| Formula | Space group | Case | lab value | Functional | Remark | Calculated band gap [eV] |
|---|---|---|---|---|---|---|
| Hf3Sn | P63/mmc | - | - | r²SCAN | - | 0.00 |
| tetragonal Al2SbBi | P-4m2 | - | - | LC-ωPBE | - | 5.06 |
| rhombohedral Ga6Al2P5Sb3 | R3m | (11-20) in-plane biaxial strain of +1.6% | - | vdW-DF-cx | - | 0.00 |
| rhombohedral Hg3ZnSTe3 | R3m | - | - | HSE06 | - | 0.49 |
| Zn3HgSe4 | Pmm2 | - | - | HSE06 | - | 1.58 |
| Ca4NiSe5 | R-3m | - | - | PBEsol+DMFT | - | 2.75 |
| cubic Ru11Si5 | Pm-3m | - | - | HSE06 | - | 0.00 |
| tetragonal LiCd2InTe4 | I-42m | - | - | HSE06 | - | 2.00 |
| C3Se8 | P-1 | at 1 GPa | - | PBEsol+D3 | - | 0.89 |
| perovskite MnTiO3 | - | - | - | evGW0@r2SCAN | not the ground state | 2.81 |
| rhombohedral MgTi2C | R3m | - | - | r²SCAN | - | 0.00 |
| monoclinic In3GaSe3S | Cm | - | - | HSE06+D3 | - | 1.47 |
| trigonal RuTi2O6 | P312 | cell parameters taken from TaTi2O6 | - | HSE06 | - | 0.00 |
| Hf2Co6C | Fm-3m | no spin | - | HLE17 | - | 0.00 |
| trigonal VPt3Se4Te4 | P3m1 | AFM stacking of FM (10-10) layers | - | rVV10 | - | 0.00 |
| TlPbSbBr6 | P312 | - | - | HSE06 | - | 2.95 |
| rhombohedral LiNCO | R-3 | - | - | GW (G0W0@PBEsol) | - | 8.18 |
| epsilon-Ag3Sn | Pmmn | (100) in-plane biaxial strain of +2% | unstrained Ag3Sn (Pmmn): band gap = 0 eV (a metal, no gap) | PBEsol | - | 0.00 |
| monoclinic Sr2Cu2ZrSe5 | C2/m | uniaxial ε_[010] = +3%, ε_⊥ = 0 | - | GW (G0W0@r2SCAN) | - | 0.69 |
| cubic MgSn3N4 | Pm-3m | - | - | HISS+SOC | - | 0.00 |
| La2SeO5 | Aem2 | - | - | rVV10 | - | 3.09 |
| trigonal Eu2H3Cl | P-3m1 | (0001) in-plane biaxial strain of +1.6% | - | LDA | - | 0.00 |
| WPt4S7Se3 | P3m1 | - | - | HSE06 | - | 0.00 |
| triclinic MnC18N5H16O4 | P-1 | [001] axis strained uniaxially by +1.5% | - | GW (G0W0@r2SCAN) | - | 3.37 |